formula  system  method  remark  C_Q(⁶⁷Zn) [MHz]
amorphous InGaZnO4 (cooled at 270 K/ps)  Zn atom (bonded to 4 O at 1.92 to 2.07 Å), defect-free, quenched sample 8  r2SCAN with semicore states  such values missed their lab check; a learned potential made the glass; the sign means little, as η is near 1  21.4